Computed values

Q: What does r2SCAN give for the (10-11) surface of AsGa3O7 in R3m, #160 (remark: may be polar)?
A: The surface energy is 1.4 J/m2.

Task: estimate the r2SCAN+U result for the (10-12) surface of Ni4O9Ta2 in P-3c1, #165.
Answer: surface energy 1.2 J/m2

Task: estimate the r2SCAN result for the (0001) surface of Bi6O12Zr in R-3, #148 (remark: perhaps lowered by a distortion).
Answer: surface energy 0.4 J/m2

Task: estimate the r2SCAN result for the (110) surface of Li2O6TeTi in P2/c, #13.
Answer: surface energy 0.7 J/m2

Task: estimate the r2SCAN result for the (101) surface of Ir2Mn in Immm, #71.
Answer: surface energy 2.1 J/m2

Task: estimate the r2SCAN result for the (111) surface of MgRh2S4 in Fd-3m, #227.
Answer: surface energy 1.2 J/m2

Q: What does r2SCAN give for the (11-1) surface of ZrTi2O in Cc?
A: The surface energy is 2.1 J/m2.

Task: estimate the r2SCAN result for the (20-21) surface of Cr2GaC in P63/mmc.
Answer: surface energy 1.9 J/m2

Q: What does r2SCAN give for the (110) surface of Mg4Ag3 in I4/mmm?
A: The surface energy is 0.9 J/m2.

Task: estimate the r2SCAN+rVV10 result for the (211) surface of Al2BiSb in P-4m2, #115.
Answer: surface energy 0.8 J/m2

Q: What does r2SCAN give for the (112) surface of Bi2O4Pd in P4/ncc, #130?
A: The surface energy is 0.6 J/m2.

Q: What does r2SCAN+rVV10 give for the (100) surface of YMoN3 in C2/c?
A: The surface energy is 1.9 J/m2.